Task: estimate the BEEF-vdW result for La3Rh2 (space group R-3).
Answer: DOS near E<sub>F</sub> (about ±0.4 eV) 0.856 states/eV per atom

Q: What does LDA give for a Cd-for-Au substitution (next to 10 Au and 2 Sc) in Au<sub>5</sub>Sc (space group P-62m) (site fraction 1/30)?
A: The DOS near E<sub>F</sub> (about ±0.4 eV) is 0.504 states/eV per atom.

Task: estimate the r²SCAN result for an Ag-for-Ge substitution in hexagonal Mn<sub>3</sub>Ge (site fraction 1/6).
Answer: DOS near E<sub>F</sub> (about ±0.4 eV) 0.740 states/eV per atom, spin polarisation near the Fermi level -43.98 %, net magnetic moment of the simulation cell (spin only) 66.3 Bohr magnetons and largest on-site spin moment 3.827 Bohr magnetons

Task: estimate the GGA-PBEsol result for Mo<sub>3</sub>TaGe<sub>4</sub>Si<sub>4</sub> (space group Pm).
Answer: DOS near E<sub>F</sub> (about ±0.4 eV) 0.210 states/eV per atom, G<sub>Hill</sub> 136.4 GPa, E<sub>Hill</sub> 328.5 GPa and Poisson's ratio (Voigt–Reuss–Hill average) 0.204

Q: What does GGA-PBEsol give for a neutral Co monovacancy in Co<sub>4</sub>NbZr (space group F-43m) (supercell size: 24 atoms)?
A: The DOS near E<sub>F</sub> (about ±0.4 eV) is 1.356 states/eV per atom, the net magnetic moment of the simulation cell (spin only) is 0.000 Bohr magnetons and the largest on-site spin moment is 0.000 Bohr magnetons.

Q: What does GGA-PBEsol give for a Cd-for-Nb substitution in D022 niobium trialuminide (doped with 11.1% cadmium)?
A: The DOS near E<sub>F</sub> (about ±0.4 eV) is 0.235 states/eV per atom.

Q: What does GGA-PBEsol give for Co5Pt7 (space group Cm)?
A: The DOS near E<sub>F</sub> (about ±0.4 eV) is 1.109 states/eV per atom, the spin polarisation near the Fermi level is -40.34 % and the largest on-site spin moment is 1.884 Bohr magnetons.

Task: estimate the LDA result for Cu<sub>8</sub>CaAs<sub>4</sub> (space group I4/m).
Answer: DOS near E<sub>F</sub> (about ±0.4 eV) 0.304 states/eV per atom